First-principles data

| formula | symmetry | system | method | remark | result |
|---|---|---|---|---|---|
| Fe8Ti3Sc | No. 160 | Mn atom occupying a Fe lattice site (site 1 of 4), on 1 of 24 sublattice sites | r²SCAN | doubtful | DOS within ~0.4 eV of E_F 0.548 states/eV per atom; near-E_F spin polarization -10.51 %; net spin magnetic moment per cell 40.72 Bohr magnetons; maximum atom-resolved spin moment 2.874 Bohr magnetons |
| Mo6Ta | No. 148 | (11-20) facet, 17.6 Å thick | r²SCAN | - | work function Φ 4.25 eV |
| magnesium orthosilicate | No. 164 | Nb atom occupying a Si lattice site, on 1 of 6 sublattice sites | LAK | doubtful: it includes the strain energy of another functional's geometry | substitutional energy 3.46 eV |
| AlNbTiN | No. 187 | neutral missing Al atom (next to 6 Al and 6 Nb), pure-element reservoirs, 32-atom supercell | PET-OMAD-S (machine-learned potential) | - | E_form 2.75 eV |
| Si2Se | No. 63 | two-dimensional crystal, N = 2 layers | rVV10 | - | energy of cleavage 0.39 J m-2 |
| NiSrGe2 | No. 65 | (100) facet, 6.2 Å thick | WC | - | theoretical E_gap 0.00 eV |
| Al2CoHf | - | (001) surface slab, thickness t ≈ 13 Å (ordered-cell indices), In substitution at the outermost Al sites | HISS | - | DOS within ~0.2 eV of E_F 0.230 states/eV per atom |
| Bi5SbS3Te6 | - | two-dimensional crystal | HSE12s | doubtful | electron affinity χ 4.40 eV |
| Ag5Pt4 | No. 139 | (110) facet, 12.0 Å thick | r²SCAN | - | DOS within ~0.2 eV of E_F 0.586 states/eV per atom |
| antimony telluride | No. 43 | (100) facet, 9.9 Å thick | PBEsol | - | mean nearest-neighbour distance 2.844 Å; film thickness (nucleus to nucleus) 9.271 Å; smallest interatomic separation 2.772 Å |
| GaAlSb2 | P-4m2 | Sn substituting for Ga (site 1 of 2), 1 in 6 | HSE06 | - | theoretical largest spacing between adjacent energy levels near the Fermi level 0.818 eV; theoretical energy gap between occupied and unoccupied states 0.000 eV |
| rock salt neodymium phosphide | - | (001) facet, 5.8 Å thick | HSE06 | - | theoretical E_gap 0.25 eV |